According to GGA-PBEsol, Cd2ZnSeTe2 in C222, no. 21 has a lowest optical phonon frequency at Γ (imaginary shown as negative) of 18.18 cm^-1.
At the GGA-PBEsol level, LiCa2AgCl6 in R3, no. 146 shows an elastic constant C33 of 45.18 GPa, an elastic constant C44 of 11.16 GPa, a Poisson's ratio (Voigt–Reuss–Hill average) of 0.365, a longitudinal wave speed c_L in a polycrystal of 4.065 km s⁻¹, a polycrystalline shear wave velocity of 1.874 km s⁻¹ and a Debye temperature Θ_D from the average sound velocity of 218.8 K.